Calculated properties

At the DFT (PBEsol) level, La2MnO4 (space group I4/mmm, tetragonal) (remark: not the ground state) shows an enthalpy of formation of -2.85 eV/atom.

At the r²SCAN+SOC level, PtZnAg2 (space group P-6m2, hexagonal) (on the lattice of PtAuAg2) shows a DOS within ~0.2 eV of EF of 0.369 states/eV per atom.

According to HSE06+D3(BJ), ZrTiS4 (space group P2/m, monoclinic) has a calculated lowest direct bandgap of 1.007 eV.

At the r²SCAN+rVV10 level, HfV2S4Se2 (space group P-3m1, trigonal) (on the lattice of TiV2S4Se2) shows a lowest q = 0 optical phonon frequency ν_opt (minus sign if imaginary) of 27.87 1/cm.

At the PBE0 level, LiSH (space group Ama2) shows a highest Γ-point phonon frequency of the simulation cell of 2704 1/cm.

According to MACE-MPA-0 (machine-learned potential), GaAl3As3Sb (space group Amm2, orthorhombic) has an enthalpy of formation of -0.35 eV/atom.

According to DFT (PBEsol), gallium orthoniobate (GaNbO4) (space group C2/m, monoclinic) (+4.5% biaxial strain in the (010) plane) (remark: without LO-TO splitting) has a highest Γ-point phonon frequency of 843 1/cm.

At the WC level, Hf3VP4 (space group P3m1) (remark: doubtful) shows a highest spin moment of any atom of 0.446 μB.